DFT results

We ran r²SCAN and PBEsol+U on CrLiS2 (P-3m1, no. 164) and found that its strongest infrared line is 317 cm-1, its strongest infrared line's intensity is 1023 km/mol, its total infrared intensity is 1832 km/mol and its highest polar longitudinal frequency is 424 cm-1.